When Cu substituting for B in cubic BN (charge 0, S = 1, approximately C2v symmetry) is calculated with r2SCAN on HSE06 geometries, the net spin magnetization summed over all B sites is 0.00 electrons, the net spin magnetization summed over all Cu sites is 0.75 electrons and the net spin magnetization summed over all N sites is 1.24 electrons.